Computed values

formula; space group; method; result
RhNi2Te4; Imma; r2SCAN; "Te 5p orbital occupancy per atom 4.2; centroid of the occupied Te 5p PDOS (EF = 0) -3.78 eV"
GaTi2HfC; P4/mmm; r2SCAN; "Hf 5d orbital occupancy per atom 3.1; centroid of the occupied Hf 5d PDOS (EF = 0) -2.81 eV; Ti 3d orbital occupancy per atom 2.8; centroid of the occupied Ti 3d PDOS (EF = 0) -2.13 eV; Ga 4s orbital occupancy per atom 1.2; centroid of the occupied Ga 4s PDOS (EF = 0) -7.08 eV"